At the r2SCAN+rVV10 level, ThSn (Fm-3m) shows a mean atomic volume of 32.7 A^3/atom.
At the HSE06 level, Sc2S2BrCl (Pmm2) shows a calculated minimum direct energy gap of 3.08 eV.